Compound & Space group & System & Functional & Result \\
\hline
LaZn$_2$Ga$_3$ & P6/mmm, No. 191 & - & LAK & DOS near E$_F$ (about ±0.2 eV) 0.389 states/eV per atom \\
Ti$_4$PAsBiSb & P2/m, No. 10 & +3% biaxial strain in the (001) plane & HISS+SOC & DOS near E$_F$ (about ±0.2 eV) 0.370 states/eV per atom; strain energy 19.22 meV per atom; direction-averaged in-plane stress σ$_{ip}$ (positive for tension) 5.329 GPa \\
Ti4C5 & I4/m & - & DFT-r2SCAN & DOS near E$_F$ (about ±0.2 eV) 0.352 states/eV per atom \\
MnPb$_4$ & Im$\bar{3}$m, No. 229 & - & DFT-PBEsol & DOS near E$_F$ (about ±0.2 eV) 0.584 states/eV per atom; electron spin polarization in an energy window around E$_F$ -2.43 %; shear modulus (VRH average) 17.15 GPa; polycrystalline Young's modulus (Hill) 45.84 GPa; c$_{11}$ 82.84 GPa; c$_{12}$ 28.75 GPa \\
Ti$_3$SSe$_5$ & P3m1, No. 156 & - & rVV10 & DOS near E$_F$ (about ±0.2 eV) 0.324 states/eV per atom; shear modulus (VRH average) 23.09 GPa; polycrystalline Young's modulus (Hill) 57.79 GPa; c$_{11}$ 108.5 GPa; c$_{12}$ 26.91 GPa; c$_{13}$ 17.36 GPa \\
ScTa$_5$ & P$\bar{6}$2m, No. 189 & - & DFT-r2SCAN & DOS near E$_F$ (about ±0.2 eV) 1.093 states/eV per atom \\
Ta$_3$Ti$_3$N$_4$ & P4mm, No. 99 & - & DFT-r2SCAN & DOS near E$_F$ (about ±0.2 eV) 0.465 states/eV per atom \\
cubic titanium carbide & - & - & MS-B86bl & DOS near E$_F$ (about ±0.2 eV) 0.133 states/eV per atom \\
LaCd$_2$SnGe & I4mm, No. 107 & - & DFT (LDA) & DOS near E$_F$ (about ±0.2 eV) 0.306 states/eV per atom \\
ZrSn & P4/mmm & - & DFT (LDA) & DOS near E$_F$ (about ±0.2 eV) 0.533 states/eV per atom \\
omega-titanium & - & +1.5% uniaxial strain along [0001], other dimensions held & optB88-vdW & DOS near E$_F$ (about ±0.2 eV) 1.074 states/eV per atom; average Fermi velocity 2.263 10⁵ m/s; strain energy 2.651 meV per atom; stress along the uniaxial loading direction (positive for tension) 3.512 GPa \\
tantalum digermanide & P4/nmm, No. 129 & - & DFT (LDA) & DOS near E$_F$ (about ±0.2 eV) 0.386 states/eV per atom \\
Lu$_2$Pd$_2$Ge & Immm, No. 71 & - & DFT-r2SCAN & DOS near E$_F$ (about ±0.2 eV) 0.544 states/eV per atom; direction-averaged Drude plasma frequency 4.078 eV; direction-averaged ρλ 15.27 10⁻¹⁶ Ω m² \\
PdIn & Pm-3m & - & DFT (LDA) & DOS near E$_F$ (about ±0.2 eV) 0.335 states/eV per atom; average Fermi velocity 10.26 10⁵ m/s; energy per atom referenced to the P213 structure 14.43 meV per atom \\
Cd4SnS4Te & R3m & - & TASK & DOS near E$_F$ (about ±0.2 eV) 0.082 states/eV per atom \\
TaSi$_2$C$_3$ & Imm2, No. 44 & - & DFT-PBEsol & DOS near E$_F$ (about ±0.2 eV) 0.348 states/eV per atom; shear modulus (VRH average) 89.28 GPa; polycrystalline Young's modulus (Hill) 234.7 GPa; ν (Hill average) 0.314; v$_L$ (polycrystal) 7.074 km s⁻¹; transverse acoustic velocity v$_T$ in polycrystalline form 3.682 km s⁻¹ \\
HfTiSi & I4/mmm, No. 139 & - & DFT-r2SCAN & DOS near E$_F$ (about ±0.2 eV) 0.828 states/eV per atom \\
Pd$_2$In & R3m, No. 160 & - & DFT (LDA) & DOS near E$_F$ (about ±0.2 eV) 0.493 states/eV per atom \\
Hf$_2$RhAu$_3$ & P4mm, No. 99 & -0.5% uniaxial strain along [110] & DFT-PBEsol & DOS near E$_F$ (about ±0.2 eV) 0.455 states/eV per atom; strain energy 0.390 meV per atom; stress along the uniaxial loading direction (positive for tension) -1.371 GPa \\
Co$_3$Si & P6$_3$/mmc, No. 194 & +1% biaxial strain in the (10-10) plane & DFT-PBEsol & DOS near E$_F$ (about ±0.2 eV) 1.140 states/eV per atom; strain energy 3.314 meV per atom; direction-averaged in-plane stress σ$_{ip}$ (positive for tension) 5.122 GPa \\
BaInAlGe$_2$ & P3m1, No. 156 & - & DFT-r2SCAN & DOS near E$_F$ (about ±0.2 eV) 0.079 states/eV per atom \\
Zr$_2$AuGa & Pmm2, No. 25 & - & r2SCAN+rVV10 & DOS near E$_F$ (about ±0.2 eV) 0.632 states/eV per atom; average Fermi velocity 3.525 10⁵ m/s \\
BaSrPdAg & Amm2, No. 38 & -1% biaxial strain in the (001) plane & r2SCAN+SOC & DOS near E$_F$ (about ±0.2 eV) 0.484 states/eV per atom; average Fermi velocity 5.236 10⁵ m/s; strain energy 1.051 meV per atom; direction-averaged in-plane stress σ$_{ip}$ (positive for tension) -0.536 GPa \\
Sn$_3$PbSi$_2$ & Imm2, No. 44 & +2.4% biaxial strain in the (100) plane & BEEF-vdW & DOS near E$_F$ (about ±0.2 eV) 0.187 states/eV per atom; strain energy 7.115 meV per atom; direction-averaged in-plane stress σ$_{ip}$ (positive for tension) 1.358 GPa \\